Q: What does optPBE-vdW give for Ga2Se2Te (space group R3m)?
A: The average DOS within approximately ±0.2 eV of the Fermi level is 0.317 states/eV per atom.

Q: What does WC give for VMnFeGa (space group F-43m)?
A: The average DOS within approximately ±0.2 eV of the Fermi level is 0.667 states/eV per atom, the average electron speed at the Fermi level is 1.954 10⁵ m/s, the electron spin polarization in an energy window around EF is -85.77 % and the maximum local spin moment is 0.805 μB.

Q: What does SCAN+rVV10 give for V5Ru4Co intermetallic (space group P4/mmm) ((001) biaxial strain, ε = -2.25%)?
A: The average DOS within approximately ±0.2 eV of the Fermi level is 0.933 states/eV per atom, the electron spin polarization in an energy window around EF is 60.60 % and the maximum local spin moment is 1.551 μB.

Task: estimate the rVV10+U+SOC result for L12 HfPt3.
Answer: average DOS within approximately ±0.2 eV of the Fermi level 0.068 states/eV per atom

Task: estimate the PBEsol result for aluminum gallium telluride (AlGa3Te6) (space group R-3).
Answer: average DOS within approximately ±0.2 eV of the Fermi level 0.397 states/eV per atom

Q: What does OFR2 give for rock salt TaN?
A: The average DOS within approximately ±0.2 eV of the Fermi level is 0.416 states/eV per atom and the average electron speed at the Fermi level is 9.788 10⁵ m/s.

Task: estimate the PBEsol result for Au6Al intermetallic (space group R-3) (P = 10 GPa).
Answer: average DOS within approximately ±0.2 eV of the Fermi level 0.300 states/eV per atom

Task: estimate the PBEsol result for UPt (space group Cmcm) (+1.2% biaxial strain in the (001) plane).
Answer: average DOS within approximately ±0.2 eV of the Fermi level 2.163 states/eV per atom, average electron speed at the Fermi level 1.383 10⁵ m/s, electron spin polarization in an energy window around EF 38.57 %, strain energy 3.554 meV per atom and mean in-plane normal stress in the tension-positive convention 2.490 GPa

Q: What does MS1 give for praseodymium zirconium oxide (Pr2ZrO2) (space group I4/mmm) (remark: doubtful: the cells may be in different spin or electronic states, so their differences needn't come from the stated change)?
A: The average DOS within approximately ±0.2 eV of the Fermi level is 1.494 states/eV per atom.

Q: What does r2SCAN give for Co4Pd4Ni intermetallic (space group I4/mmm)?
A: The average DOS within approximately ±0.2 eV of the Fermi level is 0.739 states/eV per atom, the electron spin polarization in an energy window around EF is -66.07 % and the maximum local spin moment is 2.044 μB.

Q: What does LDA give for HfCu4Zn intermetallic (space group F-43m) ([110] axis strained by -1.5%, remaining dimensions unchanged)?
A: The average DOS within approximately ±0.2 eV of the Fermi level is 0.194 states/eV per atom.

Q: What does MS0 give for Hf4VCN4 (space group I4mm) (remark: doubtful: the cell isn't fully relaxed)?
A: The average DOS within approximately ±0.2 eV of the Fermi level is 0.370 states/eV per atom and the maximum local spin moment is 0.032 μB.

Task: estimate the r2SCAN result for Zr4ZnC2Bi (space group P-6m2).
Answer: average DOS within approximately ±0.2 eV of the Fermi level 0.528 states/eV per atom

Task: estimate the r2SCAN+D3(BJ) result for NbZr2Te3SSe2 (space group Cm).
Answer: average DOS within approximately ±0.2 eV of the Fermi level 0.416 states/eV per atom, GH 20.57 GPa, Young's modulus (Voigt–Reuss–Hill average) 50.49 GPa and VRH Poisson's ratio 0.227

Task: estimate the r2SCAN result for ZrAu3 intermetallic (space group Pmmn) (+3% biaxial strain in (010), no Poisson relaxation).
Answer: average DOS within approximately ±0.2 eV of the Fermi level 0.529 states/eV per atom, strain energy 33.43 meV per atom and mean in-plane normal stress in the tension-positive convention 9.030 GPa

Task: estimate the PBEsol result for WRh2 (space group I4/mmm).
Answer: average DOS within approximately ±0.2 eV of the Fermi level 0.710 states/eV per atom, average electron speed at the Fermi level 5.648 10⁵ m/s, GH 145.8 GPa, Young's modulus (Voigt–Reuss–Hill average) 375.1 GPa, elastic constant C11 540.5 GPa and elastic constant C12 134.1 GPa